## indium vacancy near the interface of (110)-oriented In0.5Ga0.5As with Al2O3, distance 7.0 Å into In0.5Ga0.5As from interface 2, (110) lower face of In0.5Ga0.5As meeting Al2O3, site coordinated by 4 As
HSE06 results
remark: one site in one model; one charge is only metastable; this method missed its lab check; includes rebonding
vertical CTL from q = -2 to q = -3 with respect to the In0.5Ga0.5As VBM: 0.92 eV
structural relaxation energy after vertical charging, q = -2 to q = -3: 0.38 eV
vertical CTL from q = -3 to q = -2 with respect to the In0.5Ga0.5As VBM: 0.37 eV
structural relaxation energy after vertical charging, q = -3 to q = -2: 0.17 eV
total mass-weighted displacement, -2/-3: 7.2 amu^½ Å